When the gas-phase dissociative ionization e⁻ + Mo(cod)(CO)3 → Mo(CO)3⁺ + cod + 2 e⁻ (cod: 1,5-cyclooctadiene) is calculated with B2GP-PLYP-D3(BJ)//ωB97X-D3(BJ) (remark: not checked against measurements), the 0 K thermochemical limit for the reaction is 10.82 eV.
We ran CCSD(T)//ωB97X-D3(BJ) on the GeH(OH₂)⁺ + H + 2e⁻ channel in electron ionization of gaseous GeH₂(OH₂) (remark: not checked against measurements) and found that its 0 K thermochemical limit for the reaction is 9.46 eV.
When the PF₄⁺ + F + 2e⁻ channel in electron ionization of gaseous PF₅ is calculated with ωB97M-V//ωB97X-D3(BJ) (remark: not checked against measurements), the 0 K thermochemical limit for the reaction is 13.13 eV.
When the electron-induced heterolysis Si(NCO)₂ → Si(NCO)⁺ + NCO⁻ in the gas phase is calculated with PBE0-D3(BJ)//ωB97X-D3(BJ) (remark: not checked against measurements), the 0 K thermochemical limit for the reaction is 8.31 eV.
We ran B2GP-PLYP-D3(BJ)//ωB97X-D3(BJ) on the electron-induced heterolytic cleavage SiF₃(O₂CH) → SiF₂(O₂CH)⁺ + F⁻ in the gas phase (remark: not checked against measurements) and found that its 0 K thermochemical limit for the reaction is 10.67 eV.
We ran PBE0-D3(BJ)//ωB97X-D3(BJ) on the gas-phase dissociative ionization e⁻ + BF3(OH2) → BF3 + H2O⁺ + 2 e⁻ (remark: not checked against measurements) and found that its 0 K thermochemical limit for the reaction is 12.72 eV.
We ran B2GP-PLYP-D3(BJ)//ωB97X-D3(BJ) on the gas-phase electron-impact dissociative ionization FeF(CO)₄ + e⁻ → CO⁺ + FeF(CO)₃ + 2e⁻ (remark: not checked against measurements; a ground state's spin is unsure; spin-contaminated) and found that its 0 K thermochemical limit for the reaction is 15.54 eV.
We ran B2GP-PLYP-D3(BJ)//ωB97X-D3(BJ) on the gas-phase dissociative electron attachment e⁻ + Rh(thd)(CO)2 → Rh(thd)(CO)⁻ + CO (thd: 2,2,6,6-tetramethyl-3,5-heptanedionato) (remark: not checked against measurements) and found that its 0 K thermochemical limit for the reaction is 0.61 eV.
When the gas-phase electron-impact dissociative ionization BiOCl + e⁻ → Cl⁺ + BiO + 2e⁻ is calculated with CCSD(T)//ωB97X-D3(BJ) (remark: not checked against measurements), the 0 K thermochemical limit for the reaction is 15.73 eV.
When the gas-phase ion-pair formation e⁻ + EtSH → CH2SH⁺ + CH3⁻ + e⁻ (parent molecule: ethanethiol) is calculated with ωB97M-V//ωB97X-D3(BJ) (remark: not checked against measurements), the 0 K thermochemical limit for the reaction is 11.00 eV.
When the gas-phase ion-pair formation e⁻ + In(allyl)Me → In(allyl)⁺ + CH3⁻ + e⁻ is calculated with ωB97M-V//ωB97X-D3(BJ) (remark: not checked against measurements), the 0 K thermochemical limit for the reaction is 7.70 eV.
When the gas-phase ion-pair formation e⁻ + FeCp(NH2) → Fe(NH2)⁺ + Cp⁻ + e⁻ is calculated with ωB97M-V//ωB97X-D3(BJ) (remark: not checked against measurements), the 0 K thermochemical limit for the reaction is 9.00 eV.